r2SCAN+rVV10 gives a top Hf atom (originally bonded to 6 F) carrying 2 PMe3 on HfF4(100) (A = 1.52 nm² per surface cell) (remark: a state may be metastable) a Bader charge of the Hf atom of 2.76 e, a total Bader charge of the ligands of 0.46 e, an outward displacement of the Hf atom of 0.13 Å, a length of the Hf atom's shortest bond to the surface of 2.05 Å and a number of the Hf atom's remaining bonds to the surface of 6.